compound, symmetry, method, compression modulus [GPa]
Ti7Mo2Al5, R-3m, GGA-PBE, 133
zinc cyanamide, No. 166, r2SCAN+rVV10, 129